DFT results

LC-ωPBE-D3(BJ)/SMD//B3LYP-D4 with no outer waters and a literature proton hydration energy run on the aqueous equilibrium [Ga(H2PO4)(H2O)5]²⁺ ⇌ [Ga(H2PO4)(OH)(H2O)4]⁺ + H⁺, ligand, in any protonation state: phosphate (remark: the same calculation in ωB97M-V/SMD missed its lab check; the method's mean absolute error on like measurements is 4.1 log units) finished: −log₁₀ Ka (T = 25 °C) = 0.7
r²SCAN ΔSCF run on low-density amorphous InGaZnO4 (5.24 g/cm³), O atom (neighbours Ga at 1.85 Å (which has 4 O), Ga at 1.86 Å (4 O), In at 2.14 Å (5 O)), defect-free quenched configuration #7 (remark: not checked against measurements; a learned potential made the glass) finished: O 1s BE shift vs. mean O BE of the defect-free film = 0.25 eV
LAK on r²SCAN geometries run on 4H-SiC (space group P6₃mc) with 0.781% of the Si atoms replaced by Ga (3.8×10²⁰ cm⁻³), uncharged dopants in a regular array, each on a hexagonal site next to 4 carbon atoms, r2SCAN lattice as before doping, 3m symmetry at the dopant, SOC ignored (remark: not checked against measurements; another form is close in energy, and other methods may prefer it; its carriers are neither clearly free nor bound) finished: band velocity relative to the undoped band's (corrected for the array's band folding, valence band, at the level that one hole per dopant would reach) = 0.96, unfolded valence-band spectral weight retained at the filling level for one hole per dopant atom = 57 %, share of the band on Ga (valence band, at the level that one hole per dopant would reach) = 4.8 %, share of the band on the replaced atom before doping (valence band, at the level that one hole per dopant would reach) = 0.2 %
r2SCAN run on layered hexagonal GaN alloyed with Sc (4.17% of the cation sublattice), flat layers imposed, σ = 0, single SQS configuration, Ga46Sc2N48 finished: lattice constant a = 3.320 angstrom, lattice constant c = 4.723 angstrom
HSE06 ΔSCF on r²SCAN+rVV10 geometries run on unfunctionalized (10-10) face of ZnO in the wurtzite structure, C atom (in C6H18HfN3; bonded to 3 H and N; one of 6 alike) of the adsorbed product of the step Hf(NMe2)4 → Hf(NMe2)3* + NMe2*, adsorbed at a surface density of 0.75 × 10¹⁴ per cm² (remark: not checked against measurements; the product may have lower forms) finished: C 1s binding energy shift relative to C bonded to 3 H and one N in gas-phase TDMAH = -0.20 eV
r²SCAN+rVV10 run on amorphous SiO2 surface bearing 4.1 OH per square nanometre, etch step (*O)SiF3 + HCl(g) → *OH + SiClF3(g) (HCl breaking the last Si-O back bond; once the site has reacted with 2 HF), site with one Si atom initially bonded to three F (1.56, 1.57, 1.57 Å) and one O (1.60 Å), 1.45 nm² surface cell (remark: not checked against measurements; one patch of a glass that a learned potential made; one site of one small amorphous model; the surface is metastable, as it has a lower form) finished: binding energy of the reactant on the surface before reaction (negative if bound) = -0.41 eV, reaction energy from the separated reactants to the separated products = 0.52 eV, lowest reaction energy found among the sites, separated reactants to separated products = 0.35 eV, final-state energy before desorption, relative to the separated reactants = 0.10 eV
LAK on r²SCAN geometries run on amorphous mixed oxide of indium, gallium and zinc in the atomic proportions 2:2:1, O atom (bonded to 3 In and 1 Zn at 2.08 to 2.47 Å), defect-free quenched configuration #6 (remark: such values missed their lab check; a learned potential made the glass) finished: C_Q (e²qQ/h) of ¹⁷O = 3.98 MHz
HSE06-D3(BJ)//r²SCAN+rVV10 run on amorphous Al2O3 with 7.2 OH per nm², reaction O-H* + MoO2Cl2 → O-MoO2Cl* + HCl at a full inhibitor layer of trichloro(propyl)silane (bound by Si(nPr)Cl3 + H* → SiC3H7Cl2* + HCl; 2.7 per nm²), 1.11 nm² cell (remark: not checked against measurements; one patch of a glass that a learned potential made; the separated products may be too high; the slab has a lower form) finished: reaction energy from the separated reactants to the separated products = 0.23 eV